Simulation summary

We ran HSE06 ΔSCF on r2SCAN+rVV10 geometries on a C atom (bonded to 3 H and Si; one of 3 alike) of intact adsorbed SiHMe3 on clean (1̄11)-oriented monoclinic HfO₂ surface (coverage 0.76 per nm²) (remark: its lab check passed, but had no case like this) and found that its core-level C 1s binding energy (from the vacuum level of the adsorbate-free surface, calibrated to one measured line) is 289.78 eV.